DFT results

formula	symmetry	case	method	remark	result
orthorhombic BiN2F5	Immm, no. 71	holes in the valence band	HSE06 + SOC	The holes are so heavy that they may hop rather than move in bands, which the calculation assumes	Seebeck coefficient at 600 K (doping 1e+18 per cm³) 877 μV/K; Seebeck coefficient at 600 K (doping 1e+19 per cm³) 678 μV/K; Seebeck coefficient at 600 K (doping 1e+20 per cm³) 480 μV/K; Seebeck coefficient at 600 K (doping 1e+21 per cm³) 280 μV/K
Lu2Zr2O7	C2/m	holes	HSE06 + SOC	-	Seebeck coefficient at 600 K (doping 1e+18 per cm³) 798 μV/K; Seebeck coefficient at 600 K (doping 1e+19 per cm³) 599 μV/K; Seebeck coefficient at 600 K (doping 1e+20 per cm³) 402 μV/K; Seebeck coefficient at 600 K (doping 1e+21 per cm³) 213 μV/K
monoclinic Bi3InSn2Se8	C2/m, no. 12	holes in the valence band	r2SCAN + SOC	The undoped crystal's own electrons and holes change the coefficient by 10 μV/K or more up to 10²⁰ per cm³ at 300 K, up to 10²⁰ at 600 K and up to 10²¹ at 900 K, and the second set's often at heavier doping and lower temperature too. Those values, of which some even have their sign reversed, hang on the gap, and on giving electrons and holes the same relaxation time. r2SCAN usually makes a gap too narrow. HSE06 gives these bands a gap of 0.08 eV	Seebeck coefficient at 600 K (doping 1e+18 per cm³) -54 μV/K; Seebeck coefficient at 600 K (doping 1e+19 per cm³) -42 μV/K
orthorhombic SrLuCuS3	Cmcm, no. 63	holes in the valence band	HSE06 + SOC	-	Seebeck coefficient at 600 K (doping 1e+18 per cm³) 648 μV/K; Seebeck coefficient at 600 K (doping 1e+19 per cm³) 450 μV/K; Seebeck coefficient at 600 K (doping 1e+20 per cm³) 260 μV/K; Seebeck coefficient at 600 K (doping 1e+21 per cm³) 108 μV/K
orthorhombic Ba2Y3Si2O8F5	Pba2, no. 32	mobile electrons	HSE06 + SOC	-	Seebeck coefficient at 600 K (doping 1e+21 per cm³) -11 μV/K
Sr3SiO	Pnma	electrons	r2SCAN + SOC	The undoped crystal's own electrons and holes change the coefficient by 10 μV/K or more up to 10¹⁸ per cm³ at 600 K and up to 10¹⁹ at 900 K, and the second set's often at heavier doping and lower temperature too. Those values hang on the gap, and on giving electrons and holes the same relaxation time. r2SCAN usually makes a gap too narrow. HSE06 gives these bands a gap of 0.71 eV	Seebeck coefficient at 600 K (doping 1e+21 per cm³) -47 μV/K
monoclinic Ba3Ca2Si2N6	C2/c, no. 15	mobile electrons	r2SCAN + SOC	-	Seebeck coefficient at 600 K (doping 1e+21 per cm³) -50 μV/K
tetragonal LaCuOSe	P4/nmm, no. 129	mobile electrons	HSE06 + SOC	-	Seebeck coefficient at 600 K (doping 1e+18 per cm³) -569 μV/K; Seebeck coefficient at 600 K (doping 1e+19 per cm³) -372 μV/K; Seebeck coefficient at 600 K (doping 1e+20 per cm³) -188 μV/K; Seebeck coefficient at 600 K (doping 1e+21 per cm³) -91 μV/K